First-principles data

compound  space group  system  functional  remark  result  experiment
Hf4WC5  No. 71  -  RPBE  -  calculated band gap E_g 0.00 eV  -
BN  F-43m  neutral N interstitial, 32-atom cell  PBE  -  total magnetization of the cell 1 μB; highest spin moment of any atom 0.174 μB  -
In2Ga2AlP5  No. 8  neutral Li interstitial (Li_i), 30-site supercell, all Δμ = 0 relative to the elemental phases  RPBE  doubtful: it includes the strain energy of another functional's geometry  defect formation energy 0.59 eV  -
Al2NP  R3m  -  PBE  -  unit-cell parameter a 3.482 Å; c 17.49 Å  -
galena (PbS)  Fm-3m  (001) surface, 14.9 Å film  r2SCAN  -  calculated E_g^dir 1.081 eV  bulk PbS (rocksalt, Fm-3m): smallest direct gap = 0.41 eV (300 K, direct)
CoAu(110)  No. 123  7.8 Å thick film  PBE  -  work function 4.87 eV  -
In5AlN6  No. 156  neutral In vacancy (V_In) (site 2 of 5), 36-atom simulation cell  PBE  -  total magnetization of the cell 2.999 μB  -
ordered Ge0.2Si0.8  No. 8  Al substitutional on Ge (Al_Ge), 1 out of 6  PBEsol  -  unit-cell parameter a 6.696 Å; b-axis lattice constant 19.42 Å; c 3.870 Å; average bond length at the dopant site (4 nearest neighbors) 2.429 Å; relative change in mean atomic volume 0.503 %  -
Sb2Te3(100)  No. 71  8.6 Å thick film  PBEsol  -  DOS within ~0.2 eV of E_F 0.491 states/eV per atom  -
InTl2GaSe4  P2/m  (110) surface, 17.0 Å film  PBEsol  -  surface energy per unit area 0.26 J/m2  -
vacancy-ordered double perovskite Rb2PtI6  -  -  PBEsol  -  incompressibility 13 GPa  -
SrGa2In2(010)  No. 44  4.9 Å thick film  PBE  -  nearest-neighbor distance averaged over all atoms 2.867 Å; film thickness t from the outermost nuclear positions 2.997 Å; smallest interatomic separation 2.643 Å  -